HSE06 gives hexagonal InGaO₃ (space group P6₃/mmc, No. 194) a net spin moment of 0.00 μB per atom.
r²SCAN, without spin-orbit coupling, over all directions predicts that Ba₂PtTiO₆ (space group Fm3̄m, No. 225) has an effective mass of electrons of 0.41 m0.
r²SCAN+rVV10 gives Hg₃TeI₄ (space group Cc, No. 9) an enthalpy of formation of -0.29 eV atom⁻¹.
r2SCAN predicts that γ-molybdenum monocarbide (space group P6̄m2, No. 187) has a modulus of rigidity of 254 GPa and a Young modulus of 618 GPa.
HSE06 with spin-orbit coupling where it matters, over all directions predicts that ScAlCO (space group P3m1, No. 156) has an effective mass of electrons of 0.57 m0.
r²SCAN, from the Fermi surface predicts that Ti₆Ni₁₆Ge₇ (space group Fm3̄m, No. 225) has a directionally averaged Drude plasma energy of 1.96 eV.
r2SCAN predicts that Tb6IrSe5 (space group C2/m) has a r2SCAN superconducting coherence length in the clean limit of 268 nm, an intrinsic London penetration depth of 115 nm, a r2SCAN product λ⟨ω²⟩ of EPC constant and mean square phonon frequency of 72 meV² and a r2SCAN logarithmically averaged phonon energy ħω_log of 10.6 meV.
r²SCAN+rVV10 predicts that arsenopyrite-type FeAsSe has a mass per unit volume of 7.42 g/cm^3, an energy relative to competing phases of -3 meV per atom and a cohesive energy of 3.84 eV atom⁻¹. Experimentally, FeAsSe (P21/c) has a density of 7.24 g/cm³ (arsenopyrite type, 298 K, X-ray density).